According to GLLB-SC, MgSiPAs (I212121) has a hole conductivity effective mass (directional harmonic mean) of 0.353 m_e.
At the DFT (LDA) level, LaInS3 (Pnma, orthorhombic) shows a hole conductivity effective mass (directional harmonic mean) of 0.530 m_e.
At the mBEEF level, Ca6Pb2NF (Fm-3m, cubic) shows a hole conductivity effective mass (directional harmonic mean) of 0.086 m_e.
At the HISS level, Au2Al2SeS3 (C2) (remark: doubtful) shows a hole conductivity effective mass (directional harmonic mean) of 1.362 m_e.
At the DFT-PBEsol level, CsYIn2Br5Cl (P1, triclinic) shows a hole conductivity effective mass (directional harmonic mean) of 0.899 m_e, an arithmetic mean of the Voigt and Reuss shear moduli of 1.79 GPa, a modulus of elasticity (Hill average) of 5.13 GPa, an ω_max(Γ) of the simulation cell of 228.7 cm-1, a mixing enthalpy with respect to R3 CsYIn2Cl6 and R3 CsYIn2Br6 of -0.704 meV atom⁻¹ and a ν (Hill average) of 0.435.
At the BEEF-vdW level, ordered Si0.5Ge0.5SSe (P21, monoclinic) (remark: doubtful) shows a hole conductivity effective mass (directional harmonic mean) of 2.092 m_e.
At the DFT-PBEsol level, ordered Ag2AuTa0.5Nb0.5Se1.5S2.5 (Pm, monoclinic) shows a hole conductivity effective mass (directional harmonic mean) of 0.582 m_e, an arithmetic mean of the Voigt and Reuss shear moduli of 15.41 GPa, a modulus of elasticity (Hill average) of 39.74 GPa, an ω_max(Γ) of the simulation cell of 384.0 cm-1, a mixing enthalpy with respect to P-4m2 Ag4Au2TaNbS8 and P-4m2 Ag4Au2TaNbSe8 of -3.881 meV atom⁻¹ and a ν (Hill average) of 0.289.
At the r2SCAN+rVV10 level, ScSO (Cmce) shows a hole conductivity effective mass (directional harmonic mean) of 0.468 m_e.
At the GLLB-SC level, BeZn2SeTe2 (P3m1, trigonal) shows a hole conductivity effective mass (directional harmonic mean) of 0.272 m_e.
At the TASK level, SrCaAuP (F-43m, cubic) shows a hole conductivity effective mass (directional harmonic mean) of 0.185 m_e.
At the DFT-PBEsol level, YSc2InN4 (Pmm2) shows a hole conductivity effective mass (directional harmonic mean) of 0.413 m_e, an arithmetic mean of the Voigt and Reuss shear moduli of 124.3 GPa, a modulus of elasticity (Hill average) of 306.1 GPa, a ν (Hill average) of 0.231 and a v_L (polycrystal) of 7.760 km s⁻¹.
According to BEEF-vdW, LiYPdSi (F-43m, cubic) has a hole conductivity effective mass (directional harmonic mean) of 0.246 m_e, an arithmetic mean of the Voigt and Reuss shear moduli of 38.79 GPa, a modulus of elasticity (Hill average) of 102.2 GPa, an elastic modulus C11 of 126.8 GPa and an elastic modulus C12 of 76.02 GPa.
According to DFT-PBEsol, Cd3HgZn2TeSe5 (Cm, monoclinic) (remark: doubtful: the gap is so narrow that the bands may be inverted) has a hole conductivity effective mass (directional harmonic mean) of 0.077 m_e.
According to DFT-r2SCAN, Ba3GeS3O2 (Cmm2, orthorhombic) (remark: doubtful) has a hole conductivity effective mass (directional harmonic mean) of 0.728 m_e.
At the DFT-PBEsol level, Mg2CdZnO4 (R3m) shows a hole conductivity effective mass (directional harmonic mean) of 1.122 m_e, an arithmetic mean of the Voigt and Reuss shear moduli of 77.41 GPa, a modulus of elasticity (Hill average) of 199.9 GPa, an elastic modulus C11 of 266.6 GPa and an elastic modulus C12 of 104.5 GPa.
At the DFT-r2SCAN level, Cu2HgSiS4 (Pc, monoclinic) shows a hole conductivity effective mass (directional harmonic mean) of 0.594 m_e.
According to DFT-PBEsol, BeAl2Te2Se2 (P1, triclinic) has a hole conductivity effective mass (directional harmonic mean) of 0.350 m_e, an arithmetic mean of the Voigt and Reuss shear moduli of 26.61 GPa, a modulus of elasticity (Hill average) of 66.14 GPa, an ω_max(Γ) of the simulation cell of 485.7 cm-1, a mixing enthalpy with respect to I-4 BeAl2Te4 and I-4 BeAl2Se4 of 15.19 meV atom⁻¹ and a ν (Hill average) of 0.243.
At the rMS-RPBEl level, Li2YBiTe4 (P2/m) shows a hole conductivity effective mass (directional harmonic mean) of 0.285 m_e.
At the DFT-r2SCAN level, BaCa2S3 (Immm) shows a hole conductivity effective mass (directional harmonic mean) of 0.568 m_e.
According to rVV10, CaAl2S4 (R-3m, rhombohedral) has a hole conductivity effective mass (directional harmonic mean) of 0.816 m_e, an arithmetic mean of the Voigt and Reuss shear moduli of 20.51 GPa, a modulus of elasticity (Hill average) of 52.75 GPa, an elastic modulus C11 of 92.42 GPa and an elastic modulus C12 of 36.86 GPa.
At the r2SCAN+rVV10 level, Rb6ICl5 (P-62m, hexagonal) (remark: doubtful) shows a hole conductivity effective mass (directional harmonic mean) of 3.349 m_e.
At the DFT-PBEsol level, ordered CuIn0.5Ga0.5O2 (P-6m2, hexagonal) (remark: doubtful: two programs disagree under PBEsol) shows a hole conductivity effective mass (directional harmonic mean) of 2.954 m_e.
At the DFT-PBEsol level, Zr2Pt2SnSi (R3m) shows a hole conductivity effective mass (directional harmonic mean) of 0.512 m_e, an arithmetic mean of the Voigt and Reuss shear moduli of 67.85 GPa, a modulus of elasticity (Hill average) of 178.0 GPa, an elastic modulus C11 of 252.4 GPa and an elastic modulus C12 of 113.2 GPa.
At the r2SCAN+D3(BJ) level, Li2AgAuTiS4 (I222, orthorhombic) shows a hole conductivity effective mass (directional harmonic mean) of 0.699 m_e and an ω_max(Γ) of the simulation cell of 418.2 cm-1.